The (311) surface of PbNiO3 (Fd-3m) was studied in DFT (r2SCAN) (remark: perhaps lowered by a distortion), where its surface energy equals 0.09 J m⁻². Nb$_{4}$B$_{3}$C$_{2}$ (Cmcm, #63) was studied in DFT (r2SCAN), where its crystal density equals 7.42 g/cm3, its energy relative to competing phases equals -2 meV per atom, its cohesive energy per atom equals 7.38 eV atom⁻¹ and its total density of states (TDOS) at E$_{F}$ equals 0.18 per eV per atom. Within hybrid DFT (HSE06), Cs5GeO3(NH)(NH2) (C2/m) is found to have a computed smallest direct gap of 3.04 eV. the (010) CoPd$_{5}$Si$_{2}$ surface (P-1, #2) was studied in DFT (r2SCAN), where its work function Φ equals 4.25 eV.